| crystal | symmetry | system | theory | mean separation of the defect's nitrogen atom from 2 neighbouring tungsten atoms [angstrom] |
|---|---|---|---|---|
| 2H-tungsten diselenide | P6$_3$/mmc | $\mathrm{N_{Se}}$–$\mathrm{Nb_{W}}$ complex, 2H phase, experimental lattice parameters, 0 charge state, Cs symmetry | GGA-PBEsol | 1.985 |